Simulation summary

Calculations on a free-standing (011) slab of polar orthorhombic (Pca21) ZrO2 with 8 cation layers ([001] polar axis, added O coverage of 3 per 38 Å² on each face, bound as peroxide) with r²SCAN+rVV10 (remark: not checked against measurements; the k-mesh can miss a band edge) yield an electron affinity (from the bulk band edge, polarization's positive face) of 3.56 eV and an electron affinity (from the bulk band edge, polarization's negative face) of 4.39 eV.
With r²SCAN+rVV10, we obtain for an M-phase (P21/c) HfO2 (111) film with 5 layers of metal ions and vacuum on both sides (with 2 NH in place of 2 O per face in a 49 Å² surface unit cell) (remark: not checked against measurements; sensitive to the arrangement of H; the k-mesh can miss a band edge) an electron affinity (from the bulk band edge, mean of both faces) of 1.78 eV.
With r²SCAN+rVV10, we obtain for a self-supporting (112)-cut sheet of tetragonal anatase (I41/amd) TiO2 made up of 6 layers of cations (4 H2O adsorbed on each surface per 29 Å² cell) (remark: not checked against measurements; some molecules are loosely bound and turn easily; sensitive to the arrangement of H; the k-mesh can miss a band edge) an electron affinity (from the bulk band edge, mean of both faces) of 4.73 eV.
With one-shot HSE06 on r²SCAN+rVV10 orbitals and geometries, we obtain for a free-standing (110) film of 8 cation layers cut from monoclinic (P21/c) Hf0.5Zr0.5O2 (Hf and Zr in alternate planes, with 1 × (O replaced by 2 F) on each face per 38 Å² cell) (remark: not checked against measurements; the k-mesh can miss a band edge) an electron affinity (from the bulk band edge, face with the higher vacuum level) of 3.64 eV and an electron affinity (from the bulk band edge, face with the lower vacuum level) of 3.60 eV.